Computed values

1. CdI2-type HfSe2, -0.5% biaxial strain in the (0001) plane: vdW-DF2 mean electron mass 0.57 electron masses
2. In4GaP4As in No. 44: PBE (remark: doubtful: the gap is so narrow that the bands may be inverted) mean electron mass 0.03 electron masses
3. Cs2HgCl4 in No. 4, +0.8% biaxial strain in the (010) plane: GLLB-SC mean electron mass 0.95 electron masses
4. MgGeO3 in Cm, +1% uniaxial strain along [100], other dimensions held: PBEsol (remark: doubtful: the gap is so narrow that the bands may be inverted) mean electron mass 0.23 electron masses
5. Ge4SSe2Te in No. 6: GLLB-SC mean electron mass 0.25 electron masses
6. SnSi3C4 in P-43m, +0.5% biaxial strain in the (111) plane: GFN1-xTB (tight binding) mean electron mass 0.52 electron masses
7. ilmenite-type ZnTiO3 in R-3: GLLB-SC (remark: doubtful) mean electron mass 3.19 electron masses
8. GeSi3 in No. 156, -1.2% biaxial strain in the (0001) plane: GLLB-SC mean electron mass 0.28 electron masses
9. PbSrSn2O6 in No. 121: revPBE mean electron mass 0.44 electron masses
10. Y2CdSe4 in No. 227, at 1.5 GPa: LDA mean electron mass 0.13 electron masses
11. Y2GeSiO7 in No. 8: PBEsol mean electron mass 0.47 electron masses
12. InGa3O6 in No. 146, -1.5% biaxial strain in the (0001) plane: LDA mean electron mass 0.23 electron masses
13. 2H-WSe2, +1.5% shear strain between [1-100] and [0001]: PBE (remark: doubtful) mean electron mass 0.44 electron masses
14. In3P2As in I-4m2: PBEsol (remark: doubtful: the gap is so narrow that the bands may be inverted) mean electron mass 0.02 electron masses
15. InAl3O6 in No. 8: PBEsol mean electron mass 0.32 electron masses
16. GdScO3 in No. 156: PBEsol (remark: doubtful) mean electron mass 2.26 electron masses
17. Sn2GeSiO8 in No. 3: r²SCAN+rVV10 mean electron mass 0.26 electron masses
18. Mg3Zn2O5 in No. 166, at 4 GPa: PBE mean electron mass 0.32 electron masses
19. LiSrLaTi3O9 in P3m1: PBEsol mean electron mass 0.91 electron masses
20. 21R-SiC in No. 160, +1.6% biaxial strain in the (0001) plane, other dimensions held: GFN1-xTB (tight binding) mean electron mass 0.58 electron masses [expt.: unstrained SiC (α, P63mc): electron mass = 0.6 m_e (averaged effective mass)]
21. Li2HfWS6 in No. 146: PBE (remark: doubtful) mean electron mass 1.21 electron masses
22. ScInN2 in No. 33: GLLB-SC mean electron mass 0.46 electron masses
23. WMoTe4 in P-6m2, +0.5% biaxial strain in the (0001) plane: rev-vdW-DF2 mean electron mass 0.47 electron masses
24. MgHfSi2O7 in No. 5, -3% uniaxial strain along [010]: PBE mean electron mass 0.57 electron masses
25. Mg2Hg2SeTe3 in No. 8: PBE (remark: doubtful: the gap is so narrow that the bands may be inverted) mean electron mass 0.04 electron masses
26. ZrTi3O8 in Cm, -3% biaxial strain in the (100) plane: PBE mean electron mass 1.75 electron masses
27. Pb2SSe in No. 115: AM05 mean electron mass 0.52 electron masses
28. Pb2ZrTiO6 in No. 123: PBE (remark: doubtful) mean electron mass 0.77 electron masses
29. InGaS2, sheet, +0.5% biaxial strain in its plane: RPBE mean electron mass 0.23 electron masses
30. Rb3TaNb2O9 in No. 8: PBEsol mean electron mass 0.71 electron masses
31. chalcopyrite MgSiP2 in No. 122: mBJ mean electron mass 0.39 electron masses
32. LuVO4 in No. 4, on the lattice of LuNbO4: PBE mean electron mass 2.34 electron masses